First-principles data

According to transition-state theory on HSE06-D3(BJ)//r2SCAN+rVV10 with a ωB97M-V cluster correction, the etch step (*O)SiF3 + H2O(g) → *OH + SiF3(OH)(g) (H2O breaking the last Si-O back bond; once the site has reacted with 2 HF) on α-cristobalite SiO2 (101) slab, NH2 coverage 4.9 nm⁻² (1.63 nm² cell) (remark: r2SCAN+rVV10 missed its lab check on barriers; the surface is metastable, as it has a lower form) has a log10 of the rate of crossing the barrier in s⁻¹ (from the gas at 1 Torr, per free site, 25 °C) of -11.9, a log10 of the rate of crossing the barrier in s⁻¹ (from the gas at 1 Torr, per free site, 250 °C) of -6.3, a log10 of the rate of crossing the barrier in s⁻¹ (from the gas at 1 Torr, per free site, 600 °C) of -3.3, a log10 of the rate constant of crossing the barrier in s⁻¹ (from the adsorbed state, 25 °C) of -8.1, a log10 of the rate constant of crossing the barrier in s⁻¹ (from the adsorbed state, 250 °C) of 0.9 and a log10 of the rate constant of crossing the barrier in s⁻¹ (from the adsorbed state, 600 °C) of 5.8. According to transition-state theory on rev-vdW-DF2//r2SCAN+rVV10, the etch step NF3(g) → F (on 1 Al) + NF2 (on 1 O), with the surface's O-Al and O-Al formed (NF3 breaking its N-F bond) on bare α-Al2O3(0001) (1.37 nm² cell) (remark: not checked against measurements; a lower path may exist) has a log10 of the rate of crossing the barrier in s⁻¹ (from the gas at 1 Torr, per free site, 25 °C) of 3.9, a log10 of the rate of crossing the barrier in s⁻¹ (from the gas at 1 Torr, per free site, 250 °C) of 3.2, a log10 of the rate of crossing the barrier in s⁻¹ (from the gas at 1 Torr, per free site, 600 °C) of 3.0, a log10 of the rate constant of crossing the barrier in s⁻¹ (from the adsorbed state, 25 °C) of 8.5, a log10 of the rate constant of crossing the barrier in s⁻¹ (from the adsorbed state, 250 °C) of 10.6 and a log10 of the rate constant of crossing the barrier in s⁻¹ (from the adsorbed state, 600 °C) of 11.7. At the transition-state theory on RPBE//r2SCAN+rVV10 level, the reaction Si-N-H* + AlMe3 → Si-N-AlMe2* + CH4 (next cycle's ligand exchange; following N-H* + SiCl4 → N-SiCl3* + HCl and then N-SiCl3* + NH3 → N-SiCl2(NH2)* + HCl and then N-SiCl2(NH2)* + NH3 → N-SiCl(NH2)2* + HCl and then N-SiCl(NH2)2* + NH3 → N-Si(NH2)3* + HCl; the grafted Si is bonded to one NH of the surface) on β-phase Si3N4(0001) at coverages of 6.0 NH2 nm⁻² and 6.0 NH nm⁻² (1.50 nm² cell) (remark: r2SCAN+rVV10 missed its lab check on barriers) shows a log10 of the rate of crossing the barrier in s⁻¹ (from the gas at 1 Torr, per free site, 300 °C) of -5.6, a log10 of the rate of crossing the barrier in s⁻¹ (from the gas at 1 Torr, per free site, 400 °C) of -4.9, a log10 of the rate constant of crossing the barrier in s⁻¹ (from the adsorbed state, 100 °C) of -2.2, a log10 of the rate constant of crossing the barrier in s⁻¹ (from the adsorbed state, 200 °C) of 0.8, a log10 of the rate constant of crossing the barrier in s⁻¹ (from the adsorbed state, 300 °C) of 2.7 and a log10 of the rate constant of crossing the barrier in s⁻¹ (from the adsorbed state, 400 °C) of 4.0. According to transition-state theory on HSE06-D3(BJ)//r2SCAN+rVV10, the etch step Br2(g) → Br (on 1 O) + Br (on 1 Ti) (Br2 breaking its Br-Br bond) on pristine tetragonal SrTiO3(001) with TiO2 termination (1.21 nm² cell) (remark: not checked against measurements; a lower path may exist) has a log10 of the rate of crossing the barrier in s⁻¹ (from the gas at 1 Torr, per free site, 600 °C) of 4.3, a log10 of the rate constant of crossing the barrier in s⁻¹ (from the adsorbed state, 25 °C) of 7.1, a log10 of the rate constant of crossing the barrier in s⁻¹ (from the adsorbed state, 250 °C) of 9.3 and a log10 of the rate constant of crossing the barrier in s⁻¹ (from the adsorbed state, 600 °C) of 10.4. According to transition-state theory on RPBE//r2SCAN+rVV10, the reaction O-ZnMe* + H2O → O-Zn(OH)* + CH4 (co-reactant's ligand exchange; following O-H* + ZnMe2 → O-ZnMe* + CH4; the grafted Zn is bonded to one O and one OH of the surface) on hydroxylated wurtzite ZnO(0001) surface with a bridging OH density of 5.6 nm⁻² (1.08 nm² cell) (remark: r2SCAN+rVV10 missed its lab check on barriers; a lower path may exist; the barrier may be largely the molecule's release from another site; the polar slab has an unscreened field) has a log10 of the rate of crossing the barrier in s⁻¹ (from the gas at 1 Torr, per free site, 200 °C) of -7.2, a log10 of the rate of crossing the barrier in s⁻¹ (from the gas at 1 Torr, per free site, 300 °C) of -5.8, a log10 of the rate of crossing the barrier in s⁻¹ (from the gas at 1 Torr, per free site, 400 °C) of -4.7, a log10 of the rate constant of crossing the barrier in s⁻¹ (from the adsorbed state, 100 °C) of -4.9, a log10 of the rate constant of crossing the barrier in s⁻¹ (from the adsorbed state, 200 °C) of -1.2 and a log10 of the rate constant of crossing the barrier in s⁻¹ (from the adsorbed state, 300 °C) of 1.3. According to transition-state theory on rev-vdW-DF2//r2SCAN+rVV10, the ligand transfer F* + AlCl(CH3)2 → CH3* + AlFCl(CH3), which hands CH3 to a top Zr atom (originally bonded to 6 F) on beta-ZrF4 (-111) (1.80 nm² cell) (remark: r2SCAN+rVV10 missed its lab check on barriers; a higher saddle may lie on the way; a lower path may exist; the barrier may be largely the molecule's release from another site; the products lie above the transition state) has a log10 of the rate of crossing the barrier in s⁻¹ (from the gas at 1 Torr, per free site, 150 °C) of 2.9, a log10 of the rate of crossing the barrier in s⁻¹ (from the gas at 1 Torr, per free site, 250 °C) of 2.1, a log10 of the rate of crossing the barrier in s⁻¹ (from the gas at 1 Torr, per free site, 350 °C) of 1.5, a log10 of the rate constant of crossing the barrier in s⁻¹ (from the adsorbed state, 150 °C) of 4.6, a log10 of the rate constant of crossing the barrier in s⁻¹ (from the adsorbed state, 250 °C) of 5.9 and a log10 of the rate constant of crossing the barrier in s⁻¹ (from the adsorbed state, 350 °C) of 6.8. According to transition-state theory on r2SCAN+rVV10, the reaction H(g) + SiH2Cl* → SiH2* + HCl(g) (abstraction by a radical) at a surface Si atom on otherwise H-covered 3C-SiC(001)-2×1 (a neighbouring Si bears H, 1.52 nm² cell) (remark: this method missed its lab check on barriers) has a log10 of the rate of crossing the barrier in s⁻¹ (from the gas at 1 Torr, per free site, 1100 °C) of 4.4, a log10 of the rate of crossing the barrier in s⁻¹ (from the gas at 1 Torr, per free site, 1350 °C) of 4.7 and a log10 of the rate of crossing the barrier in s⁻¹ (from the gas at 1 Torr, per free site, 1600 °C) of 4.9. According to transition-state theory on r2SCAN+rVV10, the etch step CH3Cl(g) → CH3 (on 1 P) + Cl (on 1 Ga) (CH3Cl breaking its C-Cl bond) on bare GaP(110) (1.25 nm² cell) (remark: not checked against measurements) has a log10 of the rate of crossing the barrier in s⁻¹ (from the gas at 1 Torr, per free site, 25 °C) of -0.3, a log10 of the rate of crossing the barrier in s⁻¹ (from the gas at 1 Torr, per free site, 250 °C) of 0.6, a log10 of the rate of crossing the barrier in s⁻¹ (from the gas at 1 Torr, per free site, 600 °C) of 1.3, a log10 of the rate constant of crossing the barrier in s⁻¹ (from the adsorbed state, 25 °C) of 1.1, a log10 of the rate constant of crossing the barrier in s⁻¹ (from the adsorbed state, 250 °C) of 5.8 and a log10 of the rate constant of crossing the barrier in s⁻¹ (from the adsorbed state, 600 °C) of 8.3. According to transition-state theory on rev-vdW-DF2//r2SCAN+rVV10, the reaction NH2* + N2H4 → NHNH2* + NH3 (surface group's replacement) on amorphous Si2N2O with 1.7 NH2, 3.4 OH and 3.4 NH per nm² (1.18 nm² cell) (remark: not checked against measurements; its edge-sharing tetrahedra may be unusually reactive; one patch of a glass that a learned potential made) has a log10 of the rate of crossing the barrier in s⁻¹ (from the gas at 1 Torr, per free site, 100 °C) of -5.7, a log10 of the rate of crossing the barrier in s⁻¹ (from the gas at 1 Torr, per free site, 200 °C) of -4.4, a log10 of the rate of crossing the barrier in s⁻¹ (from the gas at 1 Torr, per free site, 300 °C) of -3.6, a log10 of the rate of crossing the barrier in s⁻¹ (from the gas at 1 Torr, per free site, 400 °C) of -3.0, a log10 of the rate constant of crossing the barrier in s⁻¹ (from the adsorbed state, 100 °C) of -4.9 and a log10 of the rate constant of crossing the barrier in s⁻¹ (from the adsorbed state, 200 °C) of -1.3. According to transition-state theory on RPBE//r2SCAN+rVV10, the ligand transfer O* + PCl3 → O-PCl2* + Cl*, which hands Cl to a top Ti atom (originally bonded to 5 O) on clean rutile TiO2(110) surface (1.15 nm² cell) (remark: not checked against measurements; a higher saddle may lie on the way; a lower path may exist; a spin crossing wasn't calculated; its electronic state is in doubt; other bonds change too; sensitive to the slab's thickness; the saddle covers only a later part of the step) has a log10 of the rate of crossing the barrier in s⁻¹ (from the gas at 1 Torr, per free site, 150 °C) of -18.2, a log10 of the rate of crossing the barrier in s⁻¹ (from the gas at 1 Torr, per free site, 250 °C) of -15.0 and a log10 of the rate of crossing the barrier in s⁻¹ (from the gas at 1 Torr, per free site, 350 °C) of -12.8. At the transition-state theory on RPBE//r2SCAN+rVV10 level, the reaction Ge-H* + WF6 → Ge-WF5* + HF (ligand exchange on a hydrogen-ended surface) on Ge(111):H with one H bonded to each outermost Ge (1.25 nm² cell) (remark: not checked against measurements) shows a log10 of the rate of crossing the barrier in s⁻¹ (from the gas at 1 Torr, per free site, 100 °C) of -28.6, a log10 of the rate of crossing the barrier in s⁻¹ (from the gas at 1 Torr, per free site, 200 °C) of -22.2, a log10 of the rate of crossing the barrier in s⁻¹ (from the gas at 1 Torr, per free site, 300 °C) of -18.0 and a log10 of the rate of crossing the barrier in s⁻¹ (from the gas at 1 Torr, per free site, 400 °C) of -15.0. At the transition-state theory on r2SCAN+rVV10 level, the reaction Si3H8(g) → SiH(SiH3)2* + H* (dissociative adsorption; SiH(SiH3)2 goes to the Ge atom and H to the Sn atom) at the two atoms of one dimer (bare Ge and bare Sn) on otherwise H-covered Ge(001) with a (2×1) reconstruction (2.56 nm² cell) (remark: this method missed its lab check on barriers; a lower path may exist) shows a log10 of the rate of crossing the barrier in s⁻¹ (from the gas at 1 Torr, per free site, 300 °C) of -0.7, a log10 of the rate of crossing the barrier in s⁻¹ (from the gas at 1 Torr, per free site, 400 °C) of -0.4, a log10 of the rate of crossing the barrier in s⁻¹ (from the gas at 1 Torr, per free site, 500 °C) of -0.2, a log10 of the rate constant of crossing the barrier in s⁻¹ (from the adsorbed state, 300 °C) of 6.5, a log10 of the rate constant of crossing the barrier in s⁻¹ (from the adsorbed state, 400 °C) of 7.4 and a log10 of the rate constant of crossing the barrier in s⁻¹ (from the adsorbed state, 500 °C) of 8.1. At the transition-state theory on r2SCAN+rVV10 level, the reaction Ge2H6(g) → GeH3* + GeH3* (dissociative adsorption; GeH3 goes to the Ge atom and GeH3 to the P atom) at the two atoms of one dimer (bare Ge and bare P) on otherwise H-covered Ge(001) with a (2×1) reconstruction (2.56 nm² cell) (remark: this method missed its lab check on barriers) shows a log10 of the rate of crossing the barrier in s⁻¹ (from the gas at 1 Torr, per free site, 300 °C) of -1.2, a log10 of the rate of crossing the barrier in s⁻¹ (from the gas at 1 Torr, per free site, 400 °C) of -0.6, a log10 of the rate of crossing the barrier in s⁻¹ (from the gas at 1 Torr, per free site, 500 °C) of -0.3, a log10 of the rate constant of crossing the barrier in s⁻¹ (from the adsorbed state, 300 °C) of 6.9, a log10 of the rate constant of crossing the barrier in s⁻¹ (from the adsorbed state, 400 °C) of 7.7 and a log10 of the rate constant of crossing the barrier in s⁻¹ (from the adsorbed state, 500 °C) of 8.3. According to transition-state theory on r2SCAN+rVV10, the etch step (*Ge)2SiCl2 + H(g) → (*Ge)SiHCl2 + *Ge• (H• breaking the Si-Ge back bond, from the Si side; once the site has reacted with 1 Cl2) on (100) surface of Si0.5Ge0.5 in the 2×1 reconstruction with one Cl at each end of every dimer (at a site with one Si that starts bonded to Cl at 2.03, Cl at 2.09, Ge at 2.37 and Ge at 2.43 Å, whose 2.43 Å bond breaks, 1.22 nm² cell) (remark: this method missed its lab check on barriers; a lower path may exist; for an etchant aimed at that atom, though a free one may go elsewhere; includes the strain of a crowded layer; one random arrangement of the alloy; semilocal DFT tends to lower or remove radicals' barriers; the saddle may be that of another motion) has a log10 of the rate of crossing the barrier in s⁻¹ (from the gas at 1 Torr, per free site, 25 °C) of 5.3, a log10 of the rate of crossing the barrier in s⁻¹ (from the gas at 1 Torr, per free site, 250 °C) of 5.2 and a log10 of the rate of crossing the barrier in s⁻¹ (from the gas at 1 Torr, per free site, 600 °C) of 5.2. At the transition-state theory on RPBE//r2SCAN+rVV10 level, the reaction SiH4(g) → SiH3* + H* (dissociative adsorption; SiH3 goes to the P atom and H to the In atom) at two bonded surface atoms (bare In and bare P) on clean InP(111)A-(2×2) surface (1.80 nm² cell) (remark: r2SCAN+rVV10 missed its lab check on barriers) shows a log10 of the rate of crossing the barrier in s⁻¹ (from the gas at 1 Torr, per free site, 400 °C) of -6.9, a log10 of the rate of crossing the barrier in s⁻¹ (from the gas at 1 Torr, per free site, 550 °C) of -5.0 and a log10 of the rate of crossing the barrier in s⁻¹ (from the gas at 1 Torr, per free site, 700 °C) of -3.7. At the transition-state theory on HSE06-D3(BJ)//r2SCAN+rVV10 level, the reaction SbH3(g) → SbH2* + H* (dissociative adsorption) at the two atoms of the upper terrace's last dimer (bare Si and bare Si) on otherwise H-saturated Si(001)(2×1) containing rebonded SB steps (4.73 nm² cell) (remark: r2SCAN+rVV10 missed its lab check on barriers; a barrierless path may exist; a lower path may exist) shows a log10 of the rate of crossing the barrier in s⁻¹ (from the gas at 1 Torr, per free site, 600 °C) of 4.5, a log10 of the rate of crossing the barrier in s⁻¹ (from the gas at 1 Torr, per free site, 800 °C) of 4.2, a log10 of the rate of crossing the barrier in s⁻¹ (from the gas at 1 Torr, per free site, 1000 °C) of 4.1, a log10 of the rate constant of crossing the barrier in s⁻¹ (from the adsorbed state, 400 °C) of 12.2, a log10 of the rate constant of crossing the barrier in s⁻¹ (from the adsorbed state, 600 °C) of 12.3 and a log10 of the rate constant of crossing the barrier in s⁻¹ (from the adsorbed state, 800 °C) of 12.4.